| Compound | Space group | Case | Functional | Remark | Result |
|---|---|---|---|---|---|
| cubic perovskite MgCsF3 | - | +2.4% biaxial strain in the (001) plane | PBE | - | theoretical minimum direct energy gap 6.829 eV |
| AlGa3Sb4 | P3m1 | - | PBEsol+D3 | - | theoretical band gap E_g 0.19 eV |
| ZnGePAs | R3m | +2% biaxial strain in the (0001) plane | PBE | - | cell volume per atom 22.9 Å³/atom |
| Sn2Si3C4Ge | P3m1 | -1.5% biaxial strain in the (0001) plane | LAK | - | density of states N(E) averaged over approximately E_F ± 0.2 eV 0.141 states/eV per atom |
| NaLiNb2O6 | R3 | +3.6% biaxial strain in the (0001) plane | GW (G₀W₀@PBE) | - | theoretical band gap E_g 4.45 eV |
| Al3In2As5 | C2 | +2% biaxial strain in the (001) plane, other dimensions held | PBE+D3(BJ) | - | theoretical minimum direct energy gap 0.513 eV |
| Al4ZnPt | I422 | - | PET-OMAD-S (machine-learned potential) | without LO-TO splitting | top zone-centre optical mode 312 cm-1 |
| ZrMoSe4 | P-6m2 | -2% biaxial strain in the (0001) plane | rev-vdW-DF2 | - | wavenumber of the lowest-lying optical phonon at the Brillouin zone centre (negative if imaginary) 20.19 cm-1 |
| VMn6AgO12 | R-3 | - | r2SCAN | - | maximum site-projected spin moment 3.820 μ_B |
| PdAu4Cu3Sn4 | C2/m | -3.6% uniaxial strain along [001] | r2SCAN+SOC | - | density of states N(E) averaged over approximately E_F ± 0.4 eV 0.319 states/eV per atom |
| Al6CuPt2NiCo2 | Pmm2 | +1.6% uniaxial strain along [001] | PBEsol | - | density of states N(E) averaged over approximately E_F ± 0.4 eV 0.401 states/eV per atom; energy relative to the unstrained structure 1.938 meV per atom; uniaxial stress (tension positive) 3.071 GPa |
| Ti3Co3Ge2Si | P-6 | - | LDA | - | magnetization M 0.00 μ_B/atom |